We ran r2SCAN+D3(BJ) on Bi3Sb3S4Te5 (P1) and found that its lattice constant a is 4.184 Å, its cell parameter along the b axis is 10.25 Å, its lattice parameter c is 11.03 Å, its density is 6.484 g/cm³, its average nearest-neighbor distance is 2.827 Å and its average layer-to-layer distance is 9.939 Å. We ran DFT (r2SCAN) on a neutral iridium-site vacancy (V_Ir) in cesium hexafluoroiridate(IV) (Fm-3m, No. 225) (supercell size: 36 atoms) and found that its N(E) within ~0.4 eV of E_F is 0.704 states/eV per atom, its spin polarization around the Fermi energy is -81.58 %, its total spin magnetic moment of the cell is 7 Bohr magnetons and its highest spin magnetic moment among all atomic sites is 1.021 Bohr magnetons. When Y5IrZn4 (P4/mmm) is calculated with DFT (PBEsol), the compression modulus is 77 GPa. When a (1 0 1)-oriented Sn3Nb4 surface (I4/mmm, No. 139) (slab thickness = 7.0 Å) is calculated with DFT (PBEsol), the work function is 3.78 eV. We ran DFT (r2SCAN) on Pd3B2 (R-3c, No. 167) and found that its N(E) within ~0.4 eV of E_F is 0.179 states/eV per atom, its G_H is 60.07 GPa, its Young's modulus E in the Hill approximation is 163.2 GPa, its elastic stiffness coefficient c11 is 262.1 GPa, its elastic stiffness coefficient c12 is 134.7 GPa and its elastic stiffness coefficient c13 is 179.3 GPa. We ran DFT (PBEsol) on a platinum-for-tungsten substitution (Pt_W) in 2H-tungsten ditelluride (substitution level 1/8) (remark: doubtful: it includes the strain energy of another functional's geometry) and found that its substitution energy is 0.86 eV. We ran DFT (LDA) on ordered K0.5Rb0.5UO3 (Fm-3m, No. 225) and found that its net magnetic moment μ is 0.20 μ_B/atom. We ran TM on a neutral potassium-site vacancy (V_K) (site 2 of 2) in PbTa2K3O9 (P-3m1, No. 164) (supercell size: 30 atoms) and found that its N(E) within ~0.4 eV of E_F is 0.544 states/eV per atom. We ran r2SCAN+SOC on a neutral indium-site vacancy (V_In) in InPdTiMg (P4mm, No. 99) (32 atoms per supercell, pure elements as reference) (remark: doubtful: it includes the strain energy of another functional's geometry) and found that its formation energy E_f is 1.63 eV. When a (0 1 0)-oriented ordered Mg0.5Cd0.25Zn0.25Se surface (Cm, No. 8) (slab thickness = 4.2 Å) is calculated with hybrid DFT (HSE06), the surface energy is 0.31 J/m2. When a (1 1 1)-oriented Ni6BSn2 surface (Fm-3m, No. 225) (slab thickness = 8.7 Å) is calculated with PBEsol+DMFT, the largest screened d-shell local moment in the paramagnetic phase is 0.080 Bohr magnetons, the largest instantaneous d-shell moment m_inst is 1.005 Bohr magnetons and the quasiparticle mass renormalisation is 1.391. We ran HSE03 on the (110) surface of MgScZr2 (P4mm) (6.7 Å film) and found that its calculated bandgap energy is 0.00 eV. When a two-dimensional crystal of NiIrSe4 (C2/m, No. 12) (1 layer thick) is calculated with rVV10, the energy of cleavage is 0.75 J/m2. We ran DFT (r2SCAN) on Ni3Pt2Co (Cm, No. 8) and found that its V/N is 12.5 A^3/atom. We ran OFR2 on a tellurium-for-chlorine substitution (Te_Cl) (site 1 of 3) in tungsten tetrachloride (C2/m, No. 12) (substitution level 1/24) (remark: doubtful: it includes the strain energy of another functional's geometry) and found that its substitution energy is 1.16 eV. We ran hybrid DFT (HSE06) on a (11-20)-oriented Hf2GeN surface (P6_3/mmc, No. 194) (slab thickness = 4.8 Å) and found that its work function is 3.33 eV.